Task: estimate the r²SCAN result for the Σ51 (117)[1-10] symmetric tilt grain boundary in diamond-cubic C (remark: from thin grains and few k-points, so it can be tenths of an eV off; a lower structure may exist; the cell has a built-in field).
Answer: highest occupied level relative to the bulk valence band maximum -0.38 eV and lowest empty level relative to the bulk conduction band minimum -0.70 eV

Q: What does PBE0-D3(BJ) give for the gas-phase reaction MoOF3 + NH3 → MoOF2(NH2) + HF?
A: The magnitude of the transition state's imaginary frequency is 75 cm-1, the N-H distance in the transition state (breaking bond) is 1.816 Å, the Mo-F distance in the transition state (breaking bond) is 3.067 Å, the F-H distance in the transition state (forming bond) is 0.943 Å and the Mo-N distance in the transition state (forming bond) is 1.965 Å.

Task: estimate the r2SCAN+rVV10//rev-vdW-DF2 result for the decomposition of chemisorbed or physisorbed N(CH3)2 to surface-bound CH3NCH2 and H on Al/Co-terminated CoAl(110) (remark: not checked against measurements; the slab's lower magnetic state isn't used).
Answer: reaction energy (each species adsorbed separately) -1.00 eV

Task: estimate the r2SCAN (VASP) result for Y_Al at the ISF on the (111) plane in aluminum antimonide (F-43m) (net charge 0 e).
Answer: Bader charge of Y (on the site nearest the fault plane) 1.7 e, shortest Y-Sb distance (on the site nearest the fault plane) 2.946 Å, displacement of Y off its site (on the site nearest the fault plane) 0.11 Å, Bader charge of Y (far from the fault) 1.7 e, shortest Y-Sb distance (far from the fault) 2.941 Å and displacement of Y off its site (far from the fault) 0.02 Å

Q: What does optB88-vdW//r2SCAN+rVV10 give for the reaction HfCl4 → HfCl3* + Cl* at a full inhibitor layer of acetic acid (bound by AcOH → C2H3O2* + ½ H2; 7.6 per nm²), less one molecule per cell, on clean ruthenium (0001) surface (1.57 nm² supercell) (remark: not checked against measurements; the inhibitors move aside, over an unknown barrier)?
A: The transition-state energy (relative to the separated reactants) is -0.20 eV, the activation barrier (from the adsorbed state) is 0.88 eV, the shift of the transition-state energy by the inhibitor (inhibited less uninhibited surface, each at its best site) is 2.04 eV and the reaction energy (from the separated reactants to the adsorbed products) is -1.53 eV.

Q: What does DD-r2SCAN give for a H interstitial next to a H interstitial in monoclinic zirconia (lowest-energy configuration for each charge state) (remark: the pair may not be bound; not checked against measurements)?
A: The transition level above valence band (+2/0) is 3.89 eV, the pressure coefficient of the transition level's height above the valence band (+2/0) is 14 meV/GPa and the pressure coefficient of the transition level's depth below the conduction band (+2/0) is -13 meV/GPa.

Task: estimate the HSE06 result for Rh on the Ga site in gallium nitride.
Answer: distance from the Rh atom to its nearest neighbour, N (charge -1) 2.11 Å and displacement of the Rh atom from the lattice site (charge -1) 0.03 Å

Task: estimate the r²SCAN result for a Ga atom (bonded to 4 O; 3.66 Å from the defect) at interstitial H (charge +1; as a hydroxyl; nearest metals Ga at 2.5 Å, In at 2.8 Å, In at 2.9 Å, In at 3.0 Å and In at 3.0 Å) in amorphous InGaZnO4 of low density (4.75 g/cm³) (remark: not checked against measurements; a learned potential made the glass; includes a lasting rearrangement of the glass; without the cell's charged background, about 0.2 eV higher per unit of positive charge; with the core hole its sign may differ).
Answer: initial-state Ga 1s binding-energy shift (relative to its element's mean in the defect-free film) -0.23 eV and initial-state Ga 1s binding-energy shift (relative to the same atom without the defect) 0.06 eV

Task: estimate the one-shot HSE06 on r2SCAN+rVV10 orbitals and geometries result for a free-standing SnO2(110) thin film (rutile, P42/mnm, 4 cation layers) (in-plane cell optimized, areas taken as A_0 (as cut), no surface passivation) (remark: not checked against measurements; a one-shot gap may be too wide; the k-mesh can miss a band edge).
Answer: electron affinity (from the bulk band edge, mean of both faces) 6.40 eV

Q: What does r2SCAN+rVV10 give for polar orthorhombic (Pca21) Hf0.5Zr0.5O2 with Mg on 3.12% of the cation sites and compensating vacancies on 1.56% of the O sites (polar-phase (111) in-plane lattice, ε_∥ = -1%, this phase in its lowest-energy epitaxial orientation, single quasirandom Zr16Hf15MgO63 supercell)?
A: The mean Bader charge of Mg is 1.77 e, the mean Bader charge of Hf is 2.73 e, the mean Bader charge of Zr is 2.69 e and the mean Bader charge of O is -1.36 e.

Task: estimate the LAK on r2SCAN geometries result for an In atom (bonded to 5 O at 2.07 to 2.22 Å) in a-In–Ga–Zn–O with cation ratio In:Ga:Zn = 2:1:1 (melt-quench model no. 1, without defects) (remark: such values missed their lab check, which had only other elements; a learned potential made the glass).
Answer: quadrupole coupling C_Q of ¹¹⁵In -129 MHz

Q: What does r²SCAN give for L12 ScGa3 (Pm-3m) (remark: not checked against measurements)?
A: The squared Drude plasma energy is 51.3 eV².

Task: estimate the HSE06 result for C on O's site in alpha-quartz SiO2 (P3221) (net spin 2 μB at charge 0 and 1 μB at charge -1).
Answer: mass-weighted displacement ΔQ between the charge states (0/-1) 2.21 amu^½ Å and largest displacement of an atom between the charge states (0/-1) 0.32 Å

Q: What does rev-vdW-DF2 give for MoO(NH)Cl4* dissociation to MoOCl4* + NH* on β-Mo2N(001) (Mo/N termination) (remark: this method missed its lab check)?
A: The activation barrier from the adsorbed reactant is 0.49 eV.

Q: What does HSE06 ΔSCF on r2SCAN+rVV10 geometries give for a surface Hf atom (bonded to 6 O, and to N of the adsorbate; 1.4 Å below the adsorbate-free surface's top heavy atom; one of 2 alike) beside intact adsorbed N2H4 on bare monoclinic-phase HfO2 (-111) substrate (adsorbate coverage of 0.76 per nm²) (remark: its lab check passed, but had no case like this; its calibration, in a metal, may not carry over; less sure for a transition metal in a compound)?
A: The core-level Hf 4f7/2 binding energy (from the vacuum level of the adsorbate-free surface, calibrated to one measured line) is 21.64 eV.

Task: estimate the B3LYP-D4/C-PCM with no outer waters result for [Cr(NH3)4(H2O)2]³⁺ in aqueous solution (geometry: octahedral, multiplicity: 4).
Answer: highest harmonic wavenumber 3794 cm-1

Task: estimate the B3LYP-D4/C-PCM with no outer waters result for aqueous [SbF3(OH)]⁻ (seesaw, singlet).
Answer: highest harmonic wavenumber 3763 cm-1

Task: estimate the HSE06 + transition-state theory with a kT/h prefactor result for a threefold-coordinated Ge with two O and one Ge neighbours and an unpaired dangling bond, near the GeO2/Ge(001) interface (model 2) (1.1 Å into the amorphous GeO2 from interface 1, total charge 0, reaction: Ge• + HF → Ge-F + H) (remark: one path at one site in one model; a route with other bond changes is lower; an end point may not be fully relaxed; more than one step, with one saddle converged; not checked against measurements).
Answer: log10 of the zero-point-corrected reverse rate per second (at 125 °C) 3.6 and log10 of the zero-point-corrected reverse rate per second (at 400 °C) 7.6

Task: estimate the r2SCAN+rVV10 result for a polar o-phase (Pca21) Hf0.5Zr0.5O2 (101) film with 6 layers of metal ions and vacuum on both sides (polar c axis, alternating Hf/Zr planes, (1×2) surface cell, 1 O²⁻ added to the positive face and as many removed from the negative face per 74 Å²) (remark: not checked against measurements).
Answer: mean bond length in cation layer 1 (counted from the polarization's positive face) 2.046 Å, mean bond length in cation layer 2 (counted from the polarization's positive face) 2.125 Å, mean bond length in cation layer 3 (counted from the polarization's positive face) 2.141 Å, mean bond length in cation layer 4 (counted from the polarization's positive face) 2.139 Å, mean bond length in cation layer 5 (counted from the polarization's positive face) 2.123 Å and mean bond length in cation layer 6 (counted from the polarization's positive face) 2.066 Å

Task: estimate the RPBE + transition-state theory with a kT/h prefactor result for a C dangling bond (backed by three C, a C on a Si site of the top layer) near the interface of SiO2 on the polar faces of 4H-SiC (model 4) (0.9 Å into the 4H-SiC from interface 1, the Si face, (0001), of 4H-SiC against SiO2, total charge 0, reaction: C-H → bare C + H on a nearby anion) (remark: one path at one site in one model; the same calculation in HSE06 missed its lab check).
Answer: log10 of the zero-point-corrected forward rate per second (at 125 °C) -34.5 and log10 of the zero-point-corrected forward rate per second (at 400 °C) -14.9

Task: estimate the HISS result for regular Zn–O bond near the interface between amorphous InGaZn4O7 and amorphous Al2O3 on top of it (0.2 Å into the amorphous Al2O3 from interface 1, total charge 0, reaction: among the atoms of Zn-O + HF, a step that breaks Zn-O, O-H, O-Al, Al-O, Al-O, Al-O, Al-O and F-H and forms Ga-O, O-Al, O-Al, O-Al, Al-O, Al-F, Al-O, Al-O, Al-O, Al-F, Al-O and O-H) (remark: one path at one site in one model; a more direct path may be much lower; an end point may not be fully relaxed; may include a change elsewhere in the stack; more than one step, with one saddle converged; not checked against measurements).
Answer: energy of the transition state relative to the neutral site alone and HF in the gas 0.65 eV

Task: estimate the r²SCAN result for F-43m 3C-SiC with 1.56% N occupancy of the Si site (7.6×10²⁰ cm⁻³) (periodically repeated neutral impurity with 3m point symmetry, at the pure host's r2SCAN lattice constants, SOC not included) (remark: not checked against measurements).
Answer: calculated mean energy of the majority-spin impurity band in the gap (above the valence band edge) 1.00 eV, calculated bottom of the majority-spin impurity band in the gap (above the valence band edge) 0.81 eV, calculated top of the majority-spin impurity band in the gap (above the valence band edge) 1.08 eV, filling of the majority-spin impurity band in the gap 100 %, share on N of the majority-spin impurity band in the gap 36 % and share on N's neighbors of the majority-spin impurity band in the gap 31 %

Task: estimate the harmonic transition-state theory on r2SCAN+rVV10//rev-vdW-DF2 result for the reaction Ti(CH3CH(CH3)O)4(NH3)* → Ti(CH3CH(CH3)OH)(CH3CH(CH3)O)3(NH2)* on N/Ti-terminated TiN(100) (remark: the same calculation in rev-vdW-DF2 missed its lab check on barriers; only an estimate, as no saddle converged).
Answer: log10 of the forward rate constant in s⁻¹ (200 °C) -0.8, log10 of the forward rate constant in s⁻¹ (300 °C) 1.6, log10 of the forward rate constant in s⁻¹ (400 °C) 3.4 and log10 of the backward rate constant in s⁻¹ (300 °C) 7.0

Task: estimate the optB88-vdW//r2SCAN+rVV10 result for the reaction N-H* + Ru(chd)(CO)3 → N-Ru(CO)3(chd·H)* (Ru(chd)(CO)3 = tricarbonyl(1,3-cyclohexadiene)ruthenium) on amorphous Si3N4 film surface with NH2 and NH site densities of 4.3 and 4.3 nm⁻², respectively (1.16 nm² supercell) (remark: r2SCAN+rVV10 missed its lab check on barriers; a lower path may exist; its edge-sharing tetrahedra may be unusually reactive; one patch of a glass that a learned potential made; the slab has a lower form).
Answer: activation barrier (from the adsorbed state) 2.29 eV and transition-state energy (relative to the separated reactants) 1.37 eV

Q: What does ωB97M-V//ωB97X-D3(BJ) give for the gas-phase dissociation Mo(CO)5(CNMe)⁺ → Mo(CO)5 + CNMe⁺ (CNMe: methyl isocyanide) (remark: not checked against measurements; far from the other functionals)?
A: The dissociation energy at 0 K is 6.04 eV.

Q: What does optB88-vdW//rev-vdW-DF2 give for SiF3/C54-TiSi2(131) (Si/Ti-terminated, axis convention a < b < c) (remark: the same calculation in rev-vdW-DF2 missed its lab check)?
A: The formation energy (against HF(g), SiH4(g) and H2(g)) is -5.27 eV.

Task: estimate the HSE06 result for As on In's site in zinc-blende InP (F-43m).
Answer: emission width at 300 K (electron capture at charge +2) 0.30 eV

Q: What does ωB97M-V//ωB97X-D3(BJ) give for an intermediate of the gas-phase reaction Al(CH3CH(CH3)O)(CH3)2 + Si(NH2)(OSiH3)3 → Al(CH3)2(NH2) + Si(OSiH3)3(OCH(CH3)2) (singlet, with both the old and the new bonds; second reactant: a molecular model of an amino group on oxide; surface modeled: silicon oxynitride) (remark: not checked against measurements)?
A: The enthalpy at 298 K relative to the separated reactants is -111.8 kJ/mol.

Task: estimate the ωB97M-V//ωB97X-D3(BJ) result for the gas-phase dissociative ionization e⁻ + ZrMeCl2 → ZrCl2⁺ + CH3 + 2 e⁻ (remark: not checked against measurements).
Answer: thermochemical threshold energy at 0 K 10.37 eV

Q: What does HSE06 on r2SCAN+rVV10 geometries give for w-Al0.75Sc0.25N:La with La at 8.33% of cation sites ((0001) epitaxial film, biaxial strain of +2%, alloy modelled by one Al32Sc12La4N48 SQS, spatially uniform P reversal passing through hexagonal BN-like layers)?
A: The calculated band gap (at the transition state) is 2.51 eV.

Task: estimate the HSE06 on r2SCAN geometries result for an O atom (bonded to 3 In at 2.06 to 2.11 Å) in a-In–Ga–Zn–O with cation ratio In:Ga:Zn = 4:2:3 (melt-quench model no. 6, without defects) (remark: such values missed their lab check; a learned potential made the glass).
Answer: quadrupole coupling C_Q of ¹⁷O 4.83 MHz

Q: What does DD-PBE0 on HSE06 geometries give for Cu on In's site in bixbyite In2O3 (Ia-3) (charge 0, spin 1, on the In site with 6 O at a mean 2.18 Å, about S6 symmetry, nucleus: In with 6 O at 2.13 to 2.24 Å, 3.81 Å from the atom with the most spin, mean of 6 alike) (remark: the isotropic part lacks core polarization)?
A: The isotropic ¹¹⁵In hyperfine coupling a is -13.8 MHz and the axial ¹¹⁵In hyperfine coupling b (A∥ = a + 2b) is 1.26 MHz.